Simulation summary

compound  symmetry  method  remark  mean electron mass [electron masses]
rhombohedral SnHfO3  R3m, No. 160  BLYP  -  0.41
trigonal CsRbZn2P2  P-3m1, No. 164  vdW-DF3-opt2  -  0.37
BaPtSO6  P312  MS1  -  2.01
orthorhombic MgZn3STe3  Pmm2, No. 25  r²SCAN  -  0.17
orthorhombic Pb4SSe2Te  Cmmm, No. 65  TASK  -  0.17
rhombohedral Ga4BAs5  R3m, No. 160  r²SCAN  doubtful: the gap is so narrow that the bands may be inverted  0.08
Y2GeBr2  R-3m  rMGGAC  -  0.38
K4Na3AgO4  I-42m  r²SCAN  -  0.37
orthorhombic Cs2MgI3Cl  Immm, No. 71  GGA-PBEsol  -  0.41
rhombohedral Sc5InYN7  R3m, No. 160  r²SCAN  -  0.36
monoclinic BaCdH2O2At2  Cm, No. 8  r²SCAN  -  0.32
Au2TlBiCl6  R-3  LDA  -  0.42
Cd2Hg3S3Se2  Imm2  r2SCAN+D3(BJ)  doubtful: the gap is so narrow that the bands may be inverted  0.03
tetragonal Li2BeGeSe4  I-4, No. 82  r2SCAN+D3(BJ)  -  0.71
monoclinic Li2ThGeSe4  P2/m, No. 10  r²SCAN  -  0.75
BePb4SSe4  R3m  GGA-PBEsol  -  0.54
monoclinic CdZn3SeS2Te  Cm, No. 8  OFR2  -  0.13
tetragonal Mg2AgInTe4  I-42m, No. 121  LMBJ  -  0.22
tetragonal ZnInGaTe4  I-4, No. 82  SOGGA  -  0.39
monoclinic Li2Al2Se3Te  C2, No. 5  r²SCAN  -  0.37
monoclinic RbKPdBr3Cl  Pm, No. 6  r²SCAN  -  0.92
orthorhombic Fr2AgBiBr3Cl3  Fmm2, No. 42  r²SCAN  -  0.34
tetragonal AgLu2AsSe2  I-4m2, No. 119  r²SCAN  -  0.87
trigonal Cs2LiInF6  P-3m1, No. 164  GGA-PBEsol  -  0.58
tetragonal CsKNa2Se2  P4mm, No. 99  MS0  -  0.29
orthorhombic Zn2AsN3  Cmc21, No. 36  LDA  -  0.20
orthorhombic Cs2La2ZnCdS6  Amm2, No. 38  r2SCAN+D4  -  0.40
monoclinic CsLi2Cl2I  P21/m, No. 11  GGA-PBEsol  -  0.39
triclinic GaPOSe2S  P1, No. 1  r²SCAN  doubtful  0.90
Rb2Mg2PSb  P4mm  GGA-PBEsol  -  0.17
monoclinic Na2HgCl2Br2  C2, No. 5  MVS  -  0.52
monoclinic Cd4SeS2Te  Pm, No. 6  LDA  -  0.07